VZnGa2 in P4/mmm | HSE06 | bulk modulus K: 97 GPa
LaCo2Si in R-3m | PBEsol | bulk modulus K: 99 GPa
In7NP6 in R3m | SevenNet-l3i5 (machine-learned potential) | bulk modulus K: 63 GPa
CaHgF4 in P4/mmm | PBEsol | bulk modulus K: 95 GPa
CdY4Se7 in Cm | r²SCAN | bulk modulus K: 67 GPa
NaLi3H4Se4 in C2 | PBEsol | bulk modulus K: 16 GPa
Rh2ZnAl in P4/mmm | PBEsol | bulk modulus K: 207 GPa
Bi3SbO8 in P-1 | PBEsol | bulk modulus K: 85 GPa
In4Cu4BiSb3 in P-43m | MACE-MPA-0 (machine-learned potential) | bulk modulus K: 59 GPa
BaAl2PtSi in I4mm | PBEsol | bulk modulus K: 86 GPa
Cu2AlInW4O16 in C2 | HSEsol | bulk modulus K: 140 GPa
Al7P5Sb2 in R3m | PBEsol | bulk modulus K: 74 GPa
MoCoSi in P-62m | PBEsol | bulk modulus K: 260 GPa
Sc4N3 in Pm-3m | HSE06 | bulk modulus K: 178 GPa
HgSb2S2Cl2 in C2/m | PBEsol | bulk modulus K: 18 GPa
Hf2V2CN2 in Imm2 | PBEsol | bulk modulus K: 237 GPa
Mg4Zn4Se3S5 in P1 | PBEsol | bulk modulus K: 62 GPa
Ag2Sc2SSe3 in C2 | PET-OMat-S (machine-learned potential) | bulk modulus K: 49 GPa
SnGe4 in R3m | PET-OMat-S (machine-learned potential) | bulk modulus K: 50 GPa
VPtAl2 in P4/mmm | PET-OMAD-S (machine-learned potential) | bulk modulus K: 167 GPa
A15 Mo3Sn in Pm-3n | r²SCAN | bulk modulus K: 231 GPa
BeAlGaTe3Se in P1 | B3LYP+SOC | bulk modulus K: 36 GPa
SiBiTe3 in R-3 | PET-OMat-S+D3(BJ) (machine-learned potential) | bulk modulus K: 25 GPa
Al4PN3 in P-43m | PET-MAD-S 1.6 (machine-learned potential) | bulk modulus K: 169 GPa
LuAsS2 in Cm | PBEsol | bulk modulus K: 36 GPa
W4C2SiGe in P-6m2 | HSE06 | bulk modulus K: 268 GPa
Ag2CdPbTe4 in I-42m | HSEsol | bulk modulus K: 44 GPa
TiNiCuZn in F-43m | PBEsol | bulk modulus K: 164 GPa
TiIrGa5 in P4/mmm | HSE06 | bulk modulus K: 123 GPa
LiGaSe2 in P-4m2 | SevenNet-l3i5 (machine-learned potential) | bulk modulus K: 36 GPa
TaIr in I41/amd | PBEsol | bulk modulus K: 297 GPa
TiZr2S3Se3 in P3m1 | MACE-MPA-0+D3(BJ) (machine-learned potential) | bulk modulus K: 42 GPa